crystal & space group & case & theory & result & lab value \\
\hline
rhombohedral ordered Mg$_{0.5}$Hg$_{0.5}$O & No. 166 & - & DFT (r2SCAN) & ρ 8.00 g/cm^3; decomposition energy ΔE$_{d}$ (compound minus competing phases) -2 meV/atom; crystal binding energy relative to isolated atoms 3.65 eV per atom & - \\
orthorhombic LaCu & No. 63 & ISPIN = 1 & DFT (r2SCAN) & ρ 6.77 g/cm^3; crystal binding energy relative to isolated atoms 4.06 eV per atom; N(E$_{F}$) 0.758 per eV per atom & - \\
orthorhombic FeCo$_{6}$Ga$_{5}$ & No. 65 & - & DFT (r2SCAN) & ρ 9.01 g/cm^3; decomposition energy ΔE$_{d}$ (compound minus competing phases) 20 meV/atom; crystal binding energy relative to isolated atoms 4.12 eV per atom; N(E$_{F}$) 0.31 per eV per atom & - \\
hexagonal La$_{5}$Ir$_{19}$P$_{12}$ & No. 189 & - & DFT (r2SCAN) & ρ 13.76 g/cm^3; decomposition energy ΔE$_{d}$ (compound minus competing phases) 42 meV/atom; crystal binding energy relative to isolated atoms 6.28 eV per atom; N(E$_{F}$) 0.40 per eV per atom & - \\
NaCl-type SnTe & - & - & DFT (r2SCAN) & ρ 6.33 g/cm^3; crystal binding energy relative to isolated atoms 3.03 eV per atom & density 6.445 g/cm³ (cubic, 298 K), cohesive energy 568 kJ/mol (heats of formation) \\
V2MoRu & Fm-3m & - & DFT (r2SCAN) & ρ 9.02 g/cm^3; decomposition energy ΔE$_{d}$ (compound minus competing phases) -25 meV/atom; crystal binding energy relative to isolated atoms 5.63 eV per atom; N(E$_{F}$) 0.34 per eV per atom & - \\
cubic Zr$_{6}$Os$_{7}$Ga$_{16}$ & No. 225 & - & DFT (r2SCAN) & ρ 10.53 g/cm^3; decomposition energy ΔE$_{d}$ (compound minus competing phases) 105 meV/atom; crystal binding energy relative to isolated atoms 5.07 eV per atom; N(E$_{F}$) 0.41 per eV per atom & - \\
triclinic LiSrP$_{3}$O$_{9}$ & No. 2 & - & r2SCAN+rVV10 & ρ 3.23 g/cm^3; decomposition energy ΔE$_{d}$ (compound minus competing phases) -8 meV/atom; crystal binding energy relative to isolated atoms 5.53 eV per atom & - \\